DFT results

compound, symmetry, system, functional, remark, bulk resistivity at room temperature [μΩ-cm]
PdSr, Cmcm, -, r2SCAN, doubtful, 26.6
Cu₄Rh₂La, I4/mmm, -, r2SCAN, -, 42.9
D022 Al₃Nb, I4/mmm, -, PBEsol, doubtful, 22.7
GaAuCa₄, P4/mmm, using the Sr₄AuGa cell parameters, PBEsol, -, 33.5
Sn₂InTi₆, P6̄2m, -, r2SCAN, -, 69.8
AgIrHfSc, F4̄3m, -, r2SCAN, -, 46.0
Ag₂ScMg, Fm3̄m, -, r2SCAN, -, 13.7
Hf₂CSb, R3̄m, -, r2SCAN, -, 33.0
GaAuLi₂, F4̄3m, -, r2SCAN, -, 8.7
Mo₂TaTi, Pmmm, -, r2SCAN, -, 17.8
AgPd, P6̄m2, -, r2SCAN, -, 3.5
Al₃Cu₄Ag, P3m1, -, PBEsol, -, 10.8
PtIrScMg, P4mm, -, PBEsol, -, 11.6
V₆CN₅, Amm2, -, r2SCAN, -, 21.2
CaAgGa2Si, Imm2, -, PBEsol, -, 16.8
TaMo5, C2/m, -, PBEsol, -, 5.1
Al₂RhIr, Fm3̄m, -, r2SCAN, -, 5.0
MgNi2In, P63/mmc, -, PBEsol, -, 11.0
ZrZnGa2, P4/mmm, -, r2SCAN, -, 7.6
ZrYC₂, P4/mmm, using the YZrN₂ cell parameters, r2SCAN, -, 9.3
IrY₂Si, Amm2, -, PBEsol, -, 57.8
Cu2Pt, Cmcm, -, r2SCAN, -, 3.4
LaPtGe, I41md, -, PBEsol, -, 138.0
Rh₂InSi, P4/mmm, -, PBEsol, -, 14.2